First-principles data

Crystal & System & Theory & Remark & Result \\
\hline
ZnTe (F-43m) at 6.25% I occupancy of the Te site (1.1×10²¹ I atoms per cm³) & periodic array of neutral dopants, at the undoped r2SCAN+rVV10 lattice, no spin-orbit coupling & LAK on r2SCAN geometries & not checked against measurements & no. of mobile electrons per dopant atom 1 \\
substitutionally Cl-doped w-CdSe (P6_3mc), Cl on 6.25% of the Se sites, 1.1×10²¹ cm⁻³ & periodic array of neutral dopants, at the undoped r2SCAN+rVV10 lattice, no spin-orbit coupling & TASK on r2SCAN geometries & not checked against measurements & no. of mobile electrons per dopant atom 1 \\
ZnO (space group P63mc) doped with 1.2×10²¹ cm⁻³ As (2.78% of the Zn sublattice) & periodic array of neutral dopants, at the undoped r2SCAN lattice, site symmetry m, no spin-orbit coupling & r²SCAN & not checked against measurements; another form is close in energy, and other methods may prefer it; one dopant per cell can't show mixed charge states & no. of mobile electrons per dopant atom 1 \\
cubic SrTiO3 (Pm-3m) with Sb on 6.25% of the Ti sites (1.0×10²¹ cm⁻³) & periodic array of neutral dopants, at the undoped r2SCAN lattice, no spin-orbit coupling & TASK on r2SCAN geometries & not checked against measurements; forms that distort the whole host were lower & no. of mobile electrons per dopant atom 1 \\
MgZnO2 (Pmc21) with Si on 12.5% of the Mg sites (2.6×10²¹ cm⁻³) & ordered alloy, periodic array of neutral dopants, at the undoped r2SCAN lattice, no spin-orbit coupling & HSE06 on r2SCAN geometries & not checked against measurements & no. of mobile electrons per dopant atom 2; computed undoped band-gap energy Eg0 3.845 eV \\
Te-doped AlP (F-43m, 7.6×10²⁰ cm⁻³, 3.12% of P sites substituted) & periodic array of neutral dopants, at the undoped r2SCAN lattice, no spin-orbit coupling & r²SCAN & not checked against measurements & no. of mobile electrons per dopant atom 1 \\